First-principles data

formula; space group; case; functional; result
NiSnO3; R-3; -; AM05; magnetic moment 0.40 μB/atom
orthorhombic NiGe; Pnma; -2.25% uniaxial strain along [100]; DFT (PBE); "density of states within about 0.2 eV of the Fermi level 0.334 states/eV per atom; energy relative to the unstrained cell 3.367 meV/atom; uniaxial stress, positive in tension -2.951 GPa"